First-principles data

Compound, Method, Formation energy from the elements [eV atom⁻¹]
C14 TaCo₂, r²SCAN, -0.10